Computed values

compound & system & theory & remark & Voronoi spin population of the atom [electrons] \\
\hline
diamond cubic silicon & Au substitutional paired with a vanadium interstitial, charge -1, spin 3/2, about C3v symmetry, nucleus: V with 9 Si at 2.49 to 2.72 Å and 1 Au at 2.61 Å, part of the defect and with the most spin & r2SCAN on HSE06 geometries & sensitive to the k-mesh & 2.244 \\